First-principles data

According to DFT-HSE06, the strontium vanadium iodide SrVI₄ (space group C2/m) has a theoretical least direct gap of 3.81 eV and a theoretical band gap with spin-orbit coupling of 3.73 eV.
At the r2SCAN+U shifted to the HSE06 gap level, Ba2CaCoV2F14 (space group C2/c) shows a refractive index at 589 nm (at 26° from c) of 1.54, a refractive index at 589 nm (along b) of 1.55 and a refractive index at 589 nm (at 28° from a) of 1.56.
According to DFT-r2SCAN, La₂CuIn₇ intermetallic (space group P4mm) has a density of 7.37 g/cm³.
According to DFT-HSE06, ferroelectric Sn₂P₂S₆ has a theoretical least direct gap of 2.90 eV, a theoretical band gap with spin-orbit coupling of 2.78 eV and a theoretical least direct gap with spin-orbit coupling of 2.87 eV.
According to r2SCAN+U, the silver nickel chloride Ag₃NiCl₆ (space group R3̄) has a theoretical whole band gap of the insulating spin of 2.39 eV.
At the DFT-r2SCAN level, CaYbAgSi3 (space group Fmmm) shows an interband ε2 (0.5 eV) of 31, an interband ε2 (0.75 eV) of 19, an interband ε2 (1 eV) of 14, an interband ε2 (1.25 eV) of 15, an interband ε2 (1.5 eV) of 14 and an interband ε2 (2 eV) of 13.
According to r2SCAN+U+rVV10, the potassium calcium nickel chloride KCaNiCl₆ (space group C2) has an electron effective mass of 12.00 electron masses.
Experiment gives VF3 (R-3c) a refractive index of 1.536 (at 589 nm, in the basal plane). At the r2SCAN+U shifted to the HSE06 gap level, VF3 (space group P21/c) shows a refractive index at 589 nm (at 49° from a) of 1.60, a refractive index at 589 nm (along b) of 1.65 and a refractive index at 589 nm (at 22° from c) of 1.67.
According to DFT-r2SCAN, ThNi₂Sn₂ intermetallic (space group P4/nmm) has an interband ε2 (3 eV) of 12 and an interband ε2 (5 eV) of 9.4.
At the r2SCAN+rVV10 shifted to the HSE06 gap level, Rb2TeBr4F2 (space group C2/m) shows an onset of direct absorption at 1 per μm of 3.23 eV, a theoretical onset above band gap of 0.30 eV, an onset of direct absorption at 10 per μm of 3.24 eV, a direct absorption at 589 nm of 0.00 per μm and an efficiency of an ideal solar cell 0.5 μm thick by direct absorption of 2.4 %.
According to DFT-r2SCAN, the hafnium palladium antimonide HfPdSb (space group Pnma) (remark: metallic, and in good metals electrons carry most of the heat) has a bulk over shear modulus of 5.50, a longitudinal sound speed of 3.89 km/s, a transverse sound speed of 1.49 km/s, a mean sound speed of 1.69 km/s, a Debye temperature of 187 K and a minimum lattice thermal conductivity of 0.53 W/(m K).
At the DFT-r2SCAN level, Y₃Ni₂B₂N₃ (space group I4/mmm) shows an interband ε2 (3 eV) of 7.8 and an interband ε2 (5 eV) of 4.7.